(101) surface of α-cristobalite SiO₂ with a single-silanol density of 4.9 nm⁻², etch step (*O)Si(OH)3 + H2O(g) → *OH + Si(OH)4(g) (H2O breaking the last Si-O back bond; once the site has reacted with 2 H2O), cell area 1.63 nm²
functional: HSE06-D3(BJ)//r2SCAN+rVV10 with a ωB97M-V cluster correction
remark: not checked against measurements
initial-state adsorption energy Ead (negative for binding): -0.75 eV
energy of the separated products relative to the separated reactants: 0.79 eV
energy of the adsorbed products relative to the separated reactants: -0.31 eV
E_des of the gaseous product: 1.10 eV

Si(100)-(2×1), with one Cl on each dimer atom, etch step (*Ge)2SiCl2 + Cl2(g) → (*Ge)SiCl3 + *GeCl (Cl2 breaking the Si-Ge back bond; once the site has reacted with 1 Cl2; Ge in place of three of the site's Si neighbours), 1.18 nm² cell
functional: RPBE//r2SCAN+rVV10
remark: not checked against measurements; includes the strain of a crowded layer
binding energy of the reactant on the surface before reaction (negative if bound): 0.17 eV
reaction energy referenced to the separated reactants: -1.30 eV

2×1-reconstructed clean Ge(001) surface at −1.5% biaxial in-plane strain, reaction SiH4(g) → SiH3* + H* (dissociative adsorption) at the two atoms of one dimer (bare Ge and bare Ge), 2.48 nm² supercell
functional: RPBE//r2SCAN+rVV10
remark: not checked against measurements
pre-reaction adsorption energy, negative when bound: 0.23 eV
energy of reaction, from isolated reactants to product: -0.77 eV

β-Si₃N₄(0001) with a mixed termination of 6.0 OH nm⁻² and 6.0 NH nm⁻², etch step (*N)2(*NH)SiF + H2O(g) → (*N)2SiF(OH)···*NH2 (H2O adding across the Si-N back bond (to *NH)), cell area 1.50 nm²
functional: RPBE//r2SCAN+rVV10
remark: not checked against measurements; the surface is metastable, as it has a lower form
initial-state adsorption energy Ead (negative for binding): -0.18 eV
ΔE_rxn from isolated reactants to product: 1.26 eV